With BEEF-vdW, we obtain for the (10-11) surface plane of AlCu<sub>6</sub> (R-3m, #166) (11.2 Å film) (remark: doubtful: it includes the strain energy of another functional's geometry) a surface energy per unit area of 1.26 J/m2.

With HISS, we obtain for the (11-20) surface plane of Zn<sub>3</sub>CdSe<sub>3</sub>Te (P3m1, #156) (8.2 Å film) (remark: doubtful: it includes the strain energy of another functional's geometry) a surface energy per unit area of 0.20 J/m2.

With PET-OMat-S (machine-learned potential), we obtain for CoTiSi (P2<sub>1</sub>/m, #11) (remark: without LO-TO splitting) an ω<sub>max</sub>(Γ) of 437 cm-1.

Calculations on a sheet of Y2O2BrI (P4mm) (1 layer) with MS0 (remark: doubtful: it includes the strain energy of another functional's geometry) yield a formation energy from the elements of -3.09 eV/atom.

With rVV10, we obtain for an isolated sheet of uranyl fluoride (UO<sub>2</sub>F<sub>2</sub>) (R-3m, #166) (4 layers) an ionization energy of 9.02 eV.

Calculations on the (0 0 1) surface plane of BaAs<sub>3</sub> (P2<sub>1</sub>/c, #14) (8.5 Å film) with LDA yield an ionization energy of 3.77 eV.

Calculations on Ag substituting for Pd (site 2 of 3) in La2ScPd4Sb3 (P-4m2) (12.5% Ag) with r2SCAN yield a DOS within ~0.4 eV of E<sub>F</sub> of 0.453 states/eV per atom.

Calculations on the (1 1 1) surface plane of Ti<sub>6</sub>CSb<sub>2</sub> (Fm-3m, #225) (4.8 Å film) with r2SCAN yield an electron work function of 4.07 eV.